Calculated properties

compound  case  method  remark  Δ_rH(298 K) [eV]
reaction Mo((CH3)3CN)2(N(CH3)2)2(g) + 2 NH3(g) → Mo(s) + 3 HN(CH3)2(g) + 3 CH3NCH2(g)  -  ωB97M(2) with measured sublimation enthalpies  the same calculation in ωB97M-V missed its lab check  4.07
the reaction Ru(MeCp)2(g) + 5 chd(g) → Ru(s) + 5 C6H6(g) + 6 C2H4(g)  chd: 1,3-cyclohexadiene  ωB97M-V with measured sublimation enthalpies  this method missed its lab check  0.13
the reaction Rh(EtCp)(cod)(g) + 30 H2O(g) → Rh(s) + 15 CO2(g) + 81/2 H2(g)  cod: 1,5-cyclooctadiene  ωB97M(2) with measured sublimation enthalpies  the same calculation in ωB97M-V missed its lab check  12.61